DFT results

rev-vdW-DF2 gives the decomposition of surface-bound PH2 to surface-bound PH and hydrogen adatom on Ir(111) (remark: not checked against measurements) an energy of reaction with all species adsorbed separately of -0.62 eV.
r²SCAN on r²SCAN+rVV10 geometries predicts that the reaction Ge-S + H2O → Ge-OH + H-S of one molecule with one Ge-S bond in non-crystalline GeS2 (arithmetic mean across 3 typical bonds) (remark: the same calculation in r2SCAN+rVV10 missed its lab check on reaction energies; a learned potential made the glass) has an energy of reaction from the separated gas molecule and glass, negative when energetically favored of 0.52 eV.